Simulation summary

rVV10 run on HfSn2S6 in R-3, at 2 GPa finished: cell volume per atom = 22.4 Å3/atom
DFT-HSE06 run on scandium zirconium gallium oxide (Sc2ZrGaO) in No. 123 finished: mean density of states in a window of roughly ±0.2 eV centred on EF = 0.547 states/eV per atom